DFT results

rhombohedral CuPd (R-3m, #166) by DFT-r2SCAN => principal EFG component Vzz at the Pd site 0.73 ×10²¹ V/m², EFG asymmetry (Pd) 0.00, magnitude of e²qQ/h at the Pd site 11.7 MHz, frequency of the uppermost Pd NQR line 3.50 MHz, principal EFG component Vzz at the Cu site -1.73 ×10²¹ V/m², EFG asymmetry (Cu) 0.00
tetragonal ZnZrMg2 (P4mm, #99) by DFT-r2SCAN => principal EFG component Vzz at the Zr site 3.48 ×10²¹ V/m², EFG asymmetry (Zr) 0.00, magnitude of e²qQ/h at the Zr site 14.8 MHz, frequency of the uppermost Zr NQR line 4.45 MHz, principal EFG component Vzz at the Zn site -0.73 ×10²¹ V/m², EFG asymmetry (Zn) 0.00
rhombohedral Pb2BaSb2 (R-3m, #166) by r2SCAN+rVV10 => principal EFG component Vzz at the Sb site -10.1 ×10²¹ V/m², EFG asymmetry (Sb) 0.00, magnitude of e²qQ/h at the Sb site 132 MHz, frequency of the uppermost Sb NQR line 39.6 MHz
MgAu2Al2 (Pmmn) by DFT-r2SCAN => principal EFG component Vzz at the Mg site 0.80 ×10²¹ V/m², EFG asymmetry (Mg) 0.93, magnitude of e²qQ/h at the Mg site 3.86 MHz, frequency of the uppermost Mg NQR line 1.03 MHz